| formula | system | method | mean Si–O distance (defect Si to 2 O neighbours) [Å] | bond length r(C–Si) in the defect centre [Å] |
|---|---|---|---|---|
| m-hafnium oxide | carbon substitutional on oxygen complexed with a silicon substitutional on hafnium, charge state -2, 4-fold coordinated O site, C1 symmetry | RPBE at r²SCAN's lattice | 1.694 | 1.835 |